DFT results

crystal & case & functional & remark & result \\
\hline
gas-phase reaction MoCl5 + SiF(OSiH3)3 → MoCl4F + SiCl(OSiH3)3 & second reactant: a molecular model of a fluoride; surface modeled: silica & transition-state theory with Eckart tunneling on PBE0-D3(BJ)//ωB97X-D3(BJ) & not checked against measurements & base-10 logarithm of the limiting high-pressure rate constant k$_{∞}$ in cm³ molecule⁻¹ s⁻¹ at 100 °C -28.5; base-10 logarithm of the limiting high-pressure rate constant k$_{∞}$ in cm³ molecule⁻¹ s⁻¹ at 200 °C -26.0; base-10 logarithm of the limiting high-pressure rate constant k$_{∞}$ in cm³ molecule⁻¹ s⁻¹ at 300 °C -24.3; base-10 logarithm of the limiting high-pressure rate constant k$_{∞}$ in cm³ molecule⁻¹ s⁻¹ at 400 °C -23.1 \\
gas-phase reaction RuO4 + Si(NH2)(OSiH3)3 → RuO3(NHSi(OSiH3)3)(OH) & second reactant: a molecular model of an amino group on oxide; surface modeled: silicon oxynitride & transition-state theory with Eckart tunneling on r²SCAN-D4//ωB97X-D3(BJ) & not checked against measurements; spin-contaminated; part of the path wasn't followed, so the barrier may be higher & base-10 logarithm of the limiting high-pressure rate constant k$_{∞}$ in cm³ molecule⁻¹ s⁻¹ at 100 °C -29.8; base-10 logarithm of the limiting high-pressure rate constant k$_{∞}$ in cm³ molecule⁻¹ s⁻¹ at 200 °C -26.9; base-10 logarithm of the limiting high-pressure rate constant k$_{∞}$ in cm³ molecule⁻¹ s⁻¹ at 300 °C -24.9; base-10 logarithm of the limiting high-pressure rate constant k$_{∞}$ in cm³ molecule⁻¹ s⁻¹ at 400 °C -23.4 \\
gas-phase reaction Ru(tmm)(CO)2 + Si(OOH)(OSiH3)3 → RuH(OOSi(OSiH3)3)(tmm)(CO)2 & second reactant: a molecular model of a hydroperoxide; surface modeled: silica; tmm: trimethylenemethane & transition-state theory with Eckart tunneling on PBE0-D3(BJ)//ωB97X-D3(BJ) & not checked against measurements; the pair has a much lower bound form, so the molecule may stay on the site instead & base-10 logarithm of the limiting high-pressure rate constant k$_{∞}$ in cm³ molecule⁻¹ s⁻¹ at 100 °C -23.8; base-10 logarithm of the limiting high-pressure rate constant k$_{∞}$ in cm³ molecule⁻¹ s⁻¹ at 200 °C -22.4; base-10 logarithm of the limiting high-pressure rate constant k$_{∞}$ in cm³ molecule⁻¹ s⁻¹ at 300 °C -21.5; base-10 logarithm of the limiting high-pressure rate constant k$_{∞}$ in cm³ molecule⁻¹ s⁻¹ at 400 °C -20.8 \\
gas-phase reaction HfCp2Cl2 + Si(OH)2(OSiH3)2 → Hf(OSi(OH)(OSiH3)2)CpCl2 + CpH & second reactant: a molecular model of a geminal silanol; surface modeled: silica & transition-state theory with Eckart tunneling on PW6B95-D3(BJ)//ωB97X-D3(BJ) & not checked against measurements & base-10 logarithm of the limiting high-pressure rate constant k$_{∞}$ in cm³ molecule⁻¹ s⁻¹ at 100 °C -23.2; base-10 logarithm of the limiting high-pressure rate constant k$_{∞}$ in cm³ molecule⁻¹ s⁻¹ at 200 °C -22.1; base-10 logarithm of the limiting high-pressure rate constant k$_{∞}$ in cm³ molecule⁻¹ s⁻¹ at 300 °C -21.4; base-10 logarithm of the limiting high-pressure rate constant k$_{∞}$ in cm³ molecule⁻¹ s⁻¹ at 400 °C -20.8 \\
vapor-phase abstraction reaction of Pt(CH$_{3}$)$_{2}$(CO)$_{2}$ with hydrogen atoms producing Pt(CH$_{2}$)(CH$_{3}$)(CO)$_{2}$ and H$_{2}$ & - & transition-state theory with Eckart tunneling on ωB97M-V//ωB97X-D3(BJ) & not checked against measurements & base-10 logarithm of the limiting high-pressure rate constant k$_{∞}$ in cm³ molecule⁻¹ s⁻¹ at 100 °C -14.7; base-10 logarithm of the limiting high-pressure rate constant k$_{∞}$ in cm³ molecule⁻¹ s⁻¹ at 200 °C -13.9; base-10 logarithm of the limiting high-pressure rate constant k$_{∞}$ in cm³ molecule⁻¹ s⁻¹ at 300 °C -13.4; base-10 logarithm of the limiting high-pressure rate constant k$_{∞}$ in cm³ molecule⁻¹ s⁻¹ at 400 °C -13.0 \\
gas-phase ligand substitution of PtCl2(CO)2 with SiH3N(CH3)2, giving Pt(N(CH3)2)Cl(CO)2 and releasing SiH3Cl & - & transition-state theory with Eckart tunneling on ωB97M-V//ωB97X-D3(BJ) & not checked against measurements & base-10 logarithm of the limiting high-pressure rate constant k$_{∞}$ in cm³ molecule⁻¹ s⁻¹ at 100 °C -23.4; base-10 logarithm of the limiting high-pressure rate constant k$_{∞}$ in cm³ molecule⁻¹ s⁻¹ at 200 °C -22.0; base-10 logarithm of the limiting high-pressure rate constant k$_{∞}$ in cm³ molecule⁻¹ s⁻¹ at 300 °C -21.1; base-10 logarithm of the limiting high-pressure rate constant k$_{∞}$ in cm³ molecule⁻¹ s⁻¹ at 400 °C -20.3 \\
vapor-phase H$_{2}$ addition to RuO$_{4}$ producing RuH(O)$_{3}$(OH) & - & transition-state theory with Eckart tunneling on CCSD(T)//ωB97X-D3(BJ) & not checked against measurements; may be far slower at low pressure; its basis overbinds saddles with such heavy atoms, so the barrier is probably too low & base-10 logarithm of the limiting high-pressure rate constant k$_{∞}$ in cm³ molecule⁻¹ s⁻¹ at 100 °C -40.8; base-10 logarithm of the limiting high-pressure rate constant k$_{∞}$ in cm³ molecule⁻¹ s⁻¹ at 200 °C -35.7; base-10 logarithm of the limiting high-pressure rate constant k$_{∞}$ in cm³ molecule⁻¹ s⁻¹ at 300 °C -31.7; base-10 logarithm of the limiting high-pressure rate constant k$_{∞}$ in cm³ molecule⁻¹ s⁻¹ at 400 °C -28.7 \\
formation of RhCl2 and CH3Cl from RhCl3 and CH3 via gas-phase abstraction & - & transition-state theory with Eckart tunneling on r²SCAN-D4//ωB97X-D3(BJ) & not checked against measurements; in ωB97M-V at 300 °C it's limited by collisions, so only an upper bound; a ground state's spin is unsure; needs a change of spin, so may be far slower; overstated, as the saddle lies below the reactants & log10 of the high-pressure-limit rate constant (cm³ molecule⁻¹ s⁻¹) at 100 °C for the doublet pathway -9.2; log10 of the high-pressure-limit rate constant (cm³ molecule⁻¹ s⁻¹) at 200 °C for the doublet pathway -9.2; log10 of the high-pressure-limit rate constant (cm³ molecule⁻¹ s⁻¹) at 300 °C for the doublet pathway -9.1; log10 of the high-pressure-limit rate constant (cm³ molecule⁻¹ s⁻¹) at 400 °C for the doublet pathway -9.1 \\
gas-phase reaction Zr(N(CH3)2)4 + cyclo[NHSiH2NHSiH2] → Zr(cyclo[NSiH2NHSiH2])(N(CH3)2)3 + HN(CH3)2 & second reactant: a molecular model of a silazane ring of two Si; surface modeled: silicon nitride & transition-state theory with Eckart tunneling on PBE0-D3(BJ)//ωB97X-D3(BJ) & not checked against measurements; a structure keeps a stray imaginary mode; overstated, as the saddle lies below the reactants & base-10 logarithm of the limiting high-pressure rate constant k$_{∞}$ in cm³ molecule⁻¹ s⁻¹ at 100 °C -14.5; base-10 logarithm of the limiting high-pressure rate constant k$_{∞}$ in cm³ molecule⁻¹ s⁻¹ at 200 °C -14.7; base-10 logarithm of the limiting high-pressure rate constant k$_{∞}$ in cm³ molecule⁻¹ s⁻¹ at 300 °C -14.9; base-10 logarithm of the limiting high-pressure rate constant k$_{∞}$ in cm³ molecule⁻¹ s⁻¹ at 400 °C -14.9 \\
the gas-phase abstraction Ru(chd)(CO)3 + CH3 → Ru(cyclo[CH2CHCHCHCHCH])(CO)3 + CH4 & chd: 1,3-cyclohexadiene & transition-state theory with Eckart tunneling on PBE0-D3(BJ)//ωB97X-D3(BJ) & not checked against measurements & base-10 logarithm of the limiting high-pressure rate constant k$_{∞}$ in cm³ molecule⁻¹ s⁻¹ at 100 °C -15.0; base-10 logarithm of the limiting high-pressure rate constant k$_{∞}$ in cm³ molecule⁻¹ s⁻¹ at 200 °C -14.6; base-10 logarithm of the limiting high-pressure rate constant k$_{∞}$ in cm³ molecule⁻¹ s⁻¹ at 300 °C -14.3; base-10 logarithm of the limiting high-pressure rate constant k$_{∞}$ in cm³ molecule⁻¹ s⁻¹ at 400 °C -14.1 \\
reaction of ZnCl$_{2}$ with HCOOH to form Zn(HCOO)Cl and HCl in the gas phase & - & transition-state theory with Eckart tunneling on CCSD(T)//ωB97X-D3(BJ) & the same calculation in ωB97M-V missed its lab check on rates; its basis overbinds saddles with such heavy atoms, so the barrier is probably too low & base-10 logarithm of the limiting high-pressure rate constant k$_{∞}$ in cm³ molecule⁻¹ s⁻¹ at 100 °C -14.3; base-10 logarithm of the limiting high-pressure rate constant k$_{∞}$ in cm³ molecule⁻¹ s⁻¹ at 200 °C -14.1; base-10 logarithm of the limiting high-pressure rate constant k$_{∞}$ in cm³ molecule⁻¹ s⁻¹ at 300 °C -13.9; base-10 logarithm of the limiting high-pressure rate constant k$_{∞}$ in cm³ molecule⁻¹ s⁻¹ at 400 °C -13.7 \\
gas-phase abstraction Ru(PhEt)(chd) + H → Ru(cyclo[C(CHCH3)CHCHCHCHCH])(chd) + H2 & PhEt: ethylbenzene, chd: 1,3-cyclohexadiene & transition-state theory with Eckart tunneling on ωB97M-V//ωB97X-D3(BJ) & not checked against measurements & base-10 logarithm of the limiting high-pressure rate constant k$_{∞}$ in cm³ molecule⁻¹ s⁻¹ at 100 °C -14.6; base-10 logarithm of the limiting high-pressure rate constant k$_{∞}$ in cm³ molecule⁻¹ s⁻¹ at 200 °C -13.9; base-10 logarithm of the limiting high-pressure rate constant k$_{∞}$ in cm³ molecule⁻¹ s⁻¹ at 300 °C -13.4; base-10 logarithm of the limiting high-pressure rate constant k$_{∞}$ in cm³ molecule⁻¹ s⁻¹ at 400 °C -13.0 \\
formation of IrCl2 and SiH3Cl from IrCl3 and SiH3 via gas-phase abstraction & - & transition-state theory with Eckart tunneling on ωB97M-V//ωB97X-D3(BJ) & not checked against measurements; in ωB97M-V at 300 °C it's limited by collisions, so only an upper bound; overstated, as the saddle lies below the reactants; strong spin-orbit coupling is left out & base-10 logarithm of the limiting high-pressure rate constant k$_{∞}$ in cm³ molecule⁻¹ s⁻¹ at 100 °C -9.4; base-10 logarithm of the limiting high-pressure rate constant k$_{∞}$ in cm³ molecule⁻¹ s⁻¹ at 200 °C -9.3; base-10 logarithm of the limiting high-pressure rate constant k$_{∞}$ in cm³ molecule⁻¹ s⁻¹ at 300 °C -9.3; base-10 logarithm of the limiting high-pressure rate constant k$_{∞}$ in cm³ molecule⁻¹ s⁻¹ at 400 °C -9.3 \\
vapor-phase abstraction reaction of SiH$_{3}$N(CH$_{3}$)$_{2}$ with hydrogen atoms producing SiH$_{2}$N(CH$_{3}$)$_{2}$ and H$_{2}$ & - & transition-state theory with Eckart tunneling on CCSD(T)//ωB97X-D3(BJ) & this method's rates of abstraction were about tenfold off measurements & base-10 logarithm of the limiting high-pressure rate constant k$_{∞}$ in cm³ molecule⁻¹ s⁻¹ at 100 °C -12.3; base-10 logarithm of the limiting high-pressure rate constant k$_{∞}$ in cm³ molecule⁻¹ s⁻¹ at 200 °C -11.9; base-10 logarithm of the limiting high-pressure rate constant k$_{∞}$ in cm³ molecule⁻¹ s⁻¹ at 300 °C -11.6; base-10 logarithm of the limiting high-pressure rate constant k$_{∞}$ in cm³ molecule⁻¹ s⁻¹ at 400 °C -11.4 \\
reaction Al(CH$_{3}$)$_{2}$Cl(g) + Si$_{2}$H$_{6}$(g) → Al(SiH$_{3}$)(CH$_{3}$)Cl(g) + SiH$_{3}$CH$_{3}$(g) & - & transition-state theory with Eckart tunneling on r²SCAN-D4//ωB97X-D3(BJ) & not checked against measurements & base-10 logarithm of the limiting high-pressure rate constant k$_{∞}$ in cm³ molecule⁻¹ s⁻¹ at 100 °C -33.0; base-10 logarithm of the limiting high-pressure rate constant k$_{∞}$ in cm³ molecule⁻¹ s⁻¹ at 200 °C -29.3; base-10 logarithm of the limiting high-pressure rate constant k$_{∞}$ in cm³ molecule⁻¹ s⁻¹ at 300 °C -26.8; base-10 logarithm of the limiting high-pressure rate constant k$_{∞}$ in cm³ molecule⁻¹ s⁻¹ at 400 °C -25.0 \\
homogeneous gas reaction in which Pt(CH$_{3}$)$_{2}$(CO)$_{2}$ oxidatively adds NH$_{3}$ to afford PtH(CH$_{3}$)$_{2}$(NH$_{2}$)(CO)$_{2}$ & - & transition-state theory with Eckart tunneling on CCSD(T)//ωB97X-D3(BJ) & the same calculation in ωB97M-V missed its lab check on rates; may be far slower at low pressure; its basis overbinds saddles with such heavy atoms, so the barrier is probably too low & base-10 logarithm of the limiting high-pressure rate constant k$_{∞}$ in cm³ molecule⁻¹ s⁻¹ at 100 °C -50.8; base-10 logarithm of the limiting high-pressure rate constant k$_{∞}$ in cm³ molecule⁻¹ s⁻¹ at 200 °C -43.0; base-10 logarithm of the limiting high-pressure rate constant k$_{∞}$ in cm³ molecule⁻¹ s⁻¹ at 300 °C -37.8; base-10 logarithm of the limiting high-pressure rate constant k$_{∞}$ in cm³ molecule⁻¹ s⁻¹ at 400 °C -34.1 \\